{"compound": "glassy InGaZnO₄", "system": "In atom (neighbours O at 2.04, 2.11, 2.16, 2.24 and 2.26 Å; H at 2.13 Å; nearest metal Zn at 3.04 Å; 2.13 Å from the defect) at an O vacancy holding two H (charge +1; as two H on metals; the missing O was bonded to 3 In and 1 Zn; nearest metals Zn at 1.7 Å, In at 2.3 Å, In at 2.3 Å, In at 2.5 Å and Zn at 3.0 Å)", "method": "HSE06 on r2SCAN geometries", "remark": "a learned potential made the glass; the structure isn't a minimum in HSE06; this form is never the stable one in HSE06", "net s spin on the atom (in its PAW sphere) [electrons]": 0.001, "net p spin on the atom (in its PAW sphere) [electrons]": 0.007, "net d spin on the atom (in its PAW sphere) [electrons]": 0.011}
{"compound": "transfer of one fluorine atom from adsorbed Mo(NH₃)F₄ to the Mo/N-terminated β-Mo₂N(001) surface to leave adsorbed Mo(NH₃)F₃", "method": "RPBE//rev-vdW-DF2", "remark": "this method puts whole depositions too far uphill", "reaction energy (each species adsorbed separately) [eV]": 0.24}
{"compound": "ruthenium metal", "space_group": "P6₃/mmc", "system": "scandium on a lattice site (Sc_Ru)", "method": "LAK + defect scattering theory", "residual resistivity in the dilute limit (averaged over directions) [μΩ cm per at.%]": 5.65}
{"compound": "amorphous 2:3:1 indium-gallium-zinc oxide", "system": "O atom (bonded to 3 In at 2.05 to 2.21 Å), defect-free, quenched sample 1", "method": "r2SCAN with semicore states", "remark": "such values missed their lab check; a learned potential made the glass", "quadrupole coupling C_Q of ¹⁷O [MHz]": 5.44}
{"compound": "InAs (F-43m) with Be on 1.56% of the In sites (2.8×10²⁰ cm⁻³)", "system": "periodic array of neutral dopants, at the undoped r2SCAN+rVV10 lattice, no spin-orbit coupling", "method": "LAK on r2SCAN geometries", "remark": "not checked against measurements", "calculated band gap of the undoped host [eV]": 0.589}
{"compound": "diffusion of the interstitial N along the Σ5 (310)[001] symmetric tilt grain boundary in L12 Al3Sc", "method": "PBEsol", "remark": "not checked against measurements", "segregation energy from the same defect in bulk Al3Sc (negative if bound) [eV]": -1.01}
{"compound": "Si(100)-(2×1), with one H on each dimer atom", "system": "band of the symmetric Si-Cl stretch of Cl bonded to Si (mixed with the motion of the slab's own bonds; Si-Si stretch of Si bonded to three Cl and Si; one mode per cell) at the reacting site after the step Si-H* + SiCl4 → Si-SiCl3* + HCl, 1.2 nm² cell", "method": "r2SCAN+rVV10", "remark": "the product may have lower forms; less sure, as it couples to atoms that were held", "share of the named motion in the band [%]": 41}
{"compound": "glassy Ga₂O₃", "system": "Ga atom (neighbours O at 1.87, 1.88, 1.93, 1.98 and 2.02 Å; nearest metal Ga at 2.82 Å; 2.64 Å from the defect) at interstitial H (charge +1; as a hydroxyl; nearest metals Ga at 2.5 Å, Ga at 2.6 Å, Ga at 2.9 Å, Ga at 3.0 Å and Ga at 3.3 Å)", "method": "r2SCAN", "remark": "such values missed their lab check; a learned potential made the glass", "quadrupole coupling C_Q of ⁷¹Ga [MHz]": -13.5, "field-gradient asymmetry η": 0.09}
{"compound": "capture of a free electron by vapor-phase Si(SiH₃)₃ with dissociation to Si(SiH₃)₂⁻ + SiH₃", "method": "r2SCAN-D4//ωB97X-D3(BJ)", "remark": "not checked against measurements", "thermochemical threshold energy at 0 K [eV]": 0.52}
{"compound": "gaseous TaClBr", "system": "name: bromochlorotantalum", "method": "binary-encounter-Bethe (BEB) theory on Hartree-Fock orbitals with an ωB97M-V threshold", "remark": "not checked against measurements; Hartree-Fock's electronic state may differ from DFT's; a ground state's spin is unsure", "electron-impact ionization rate coefficient (Maxwellian electrons, kT = 2 eV) [m³/s]": 8.2e-16, "electron-impact ionization rate coefficient (Maxwellian electrons, kT = 3 eV) [m³/s]": 5e-15, "electron-impact ionization rate coefficient (Maxwellian electrons, kT = 5 eV) [m³/s]": 2.6e-14, "electron-impact ionization rate coefficient (Maxwellian electrons, kT = 10 eV) [m³/s]": 1.1e-13}
{"compound": "oxygen interstitial defect in a-Ga-Zn-O, Ga/Zn = 1/2", "system": "at a site where it rests at charge 0 as a peroxide ion, with O bonded to Zn at 1.92 Å, Zn at 2.08 Å, and O bonded to Ga at 1.88 Å, Zn at 2.03 Å", "method": "HSE06", "remark": "a learned potential made the glass; not checked against measurements, and a related check on crystals missed; a single hole may be bound too weakly; one site in one model; includes a lasting rearrangement of the glass", "transition level below conduction band (-1/-2) [eV]": 1.52, "transition level above valence band (-1/-2) [eV]": 1.04}
{"compound": "initially bare Ge(100), with buckled dimers (p(2×2)), after adsorbing 4.7 Cl per nm²", "system": "1.28 nm² cell", "method": "r2SCAN+rVV10", "mean Bader charge before the modification (surface Ge bonded to 1 Cl of the added atoms) [e]": 0.07, "mean Bader charge after the modification (surface Ge bonded to 1 Cl of the added atoms) [e]": 0.51, "mean length of the intact back bonds to Ge before the modification (surface Ge bonded to 1 Cl of the added atoms) [Å]": 2.500, "mean length of the intact back bonds to Ge after the modification (surface Ge bonded to 1 Cl of the added atoms) [Å]": 2.476}